Calculated properties

At the hybrid DFT (HSE06) level, YBi3V4O16 [C222] shows a calculated E_gap of 3.95 eV.
According to DFT (r2SCAN), Sc3Mn2RhSi3 [Amm2] has a calculated E_gap of 0.00 eV.
According to DFT (r2SCAN), CaLaAl3O7 [Cmm2] has a calculated E_gap of 5.06 eV.
According to hybrid DFT (HSE06), K5BaNbP4 [Cc] has a calculated E_gap of 1.83 eV.